We ran r²SCAN-L on Ga2MnWO8 (Cmmm) and found that its largest spin moment on one atom is 2.661 μB.
When a sheet of CrSeI (P21/m) (2 layers) is calculated with TM, the largest spin moment on one atom is 3.056 μB.